Computed values

DFT (r2SCAN) predicts that VPt6Au [No. 123] has a C11 of 329 GPa, a C12 of 215 GPa, a C13 of 198 GPa, a C33 of 320 GPa, a C44 of 79.7 GPa and a C66 of 110 GPa.

r2SCAN+rVV10 gives PtSe2O5 [No. 15] a C11 of 57.6 GPa, a C12 of 15.4 GPa, a C13 of 6.6 GPa, a C22 of 54.0 GPa, a C23 of 24.4 GPa and a C33 of 47.8 GPa.

DFT (r2SCAN) gives Ta2Ru3Pd3 [No. 47] a C11 of 396 GPa, a C12 of 179 GPa, a C13 of 219 GPa, a C22 of 400 GPa, a C23 of 209 GPa and a C33 of 379 GPa.

r2SCAN+rVV10 gives Y6SnAs2Te3 [No. 12] a C11 of 156 GPa, a C12 of 22.2 GPa, a C13 of 28.0 GPa, a C22 of 125 GPa, a C23 of 61.7 GPa and a C33 of 117 GPa.

DFT (r2SCAN) gives NiIr [No. 12] a C11 of 560 GPa, a C12 of 168 GPa, a C13 of 167 GPa, a C22 of 514 GPa, a C23 of 228 GPa and a C33 of 476 GPa.

DFT (r2SCAN) gives AgAs2O6 [No. 15] (remark: elastically unstable) a C11 of 82.0 GPa, a C12 of 38.2 GPa, a C13 of 21.6 GPa, a C22 of 60.4 GPa, a C23 of 19.7 GPa and a C33 of 123 GPa.

r2SCAN+rVV10 gives BaIn3Bi [No. 107] (remark: elastically unstable) a C11 of 36.7 GPa, a C12 of 42.1 GPa, a C13 of 32.0 GPa, a C33 of 52.8 GPa, a C44 of -2.0 GPa and a C66 of 10.9 GPa.

DFT (r2SCAN) predicts that La2ZnGe [No. 11] has a C11 of 91.4 GPa, a C12 of 30.4 GPa, a C13 of 42.2 GPa, a C22 of 103 GPa, a C23 of 31.3 GPa and a C33 of 89.4 GPa.